Calculated properties

compound & space group & method & remark & result \\
\hline
TaAu & Cmme, orthorhombic & DFT (r2SCAN) & - & mass density 17.83 g/cm^3; ⟨d$_{NN}$⟩ 2.835 Å; a-axis length 3.826 Å; cell length b 4.246 Å; c-axis lattice parameter 8.666 Å; average nearest-neighbor distance at the 12-coordinate Ta site 2.922 Å \\
Nb$_5$VSn$_2$ & P$\bar{4}$m2, tetragonal & hybrid DFT (HSE06) & doubtful: it includes the strain energy of another functional's geometry & ΔH$_f$ -0.22 eV atom⁻¹ \\
ordered Ga$_{1.5}$Al$_{0.5}$NSb & Pmm2, orthorhombic & DFT (LDA) & doubtful: it includes the strain energy of another functional's geometry & ΔH$_f$ -0.13 eV atom⁻¹ \\
NbTiSi & Fmmm, orthorhombic & r2SCAN+SOC & - & cell volume per atom 15.9 Å³ per atom \\